At the r2SCAN level, the (201̄) surface plane of Bi₂O₂(SO₃) [P1, No. 1] shows a surface energy σ of 0.41 J m-2.

At the r2SCAN level, the (111) surface plane of one-dimensional long-period superstructure PdCu₃ [P4/mmm, No. 123] shows a work function Φ of 4.45 eV.